DFT results

r2SCAN+rVV10 run on orthorhombic Bi2SrZn [Pnma] finished: calculated Eg^SOC = 0.00 eV
r²SCAN run on tetragonal Rh2TeY5 [I4/mcm] finished: calculated Eg^SOC = 0.00 eV
r²SCAN run on orthorhombic Pt2TaTi [Cmmm] finished: calculated Eg^SOC = 0.00 eV
r²SCAN run on orthorhombic N6NbTh3 [Cmc21] finished: calculated Eg^SOC = 0.00 eV
r²SCAN run on orthorhombic Co4Ir5 [Immm] finished: calculated Eg^SOC = 0.00 eV
r²SCAN run on Ca4Pt3 [R-3m] finished: calculated Eg^SOC = 0.00 eV
HSE06 run on rhombohedral N2TaY [R-3m] finished: calculated Eg^SOC = 0.00 eV
HSE06 run on Pd6InAs [P4/mmm] finished: calculated Eg^SOC = 0.00 eV
r²SCAN run on monoclinic Co3Fe2Pt4 [C2/m] finished: calculated Eg^SOC = 0.00 eV
HSE06 run on Pb5SnBr12 [C2/m] finished: calculated Eg^SOC = 2.41 eV
HSE06 run on Ag2Te3 [Fdd2] finished: calculated Eg^SOC = 0.00 eV
r²SCAN run on rhombohedral Ni4Sn2YZn [R-3m] finished: calculated Eg^SOC = 0.00 eV
r²SCAN run on orthorhombic AuPtZr [Cmcm] finished: calculated Eg^SOC = 0.00 eV
r²SCAN run on hexagonal AlC2Nb4Sb [P-6m2] finished: calculated Eg^SOC = 0.00 eV
r²SCAN run on monoclinic Co2PdPt2 [C2/m] finished: calculated Eg^SOC = 0.00 eV
HSE06 run on orthorhombic GeTe3Y4 [Cmmm] finished: calculated Eg^SOC = 0.00 eV